coesite (SiO2), ε_biax = +2% in the (100) plane / DD-RSH-CAM / absorption edge at α = 10 μm⁻¹ 11.91 eV / R at 589 nm 3.565 % / index of refraction n for 589 nm light 1.466 / k at 589 nm 0.000 / index of refraction n for 193 nm light 1.519 / k at 193 nm 0.000 [measured: unstrained SiO2 (coesite, C2/c): refractive index 1.59 (at 589 nm, mean index)]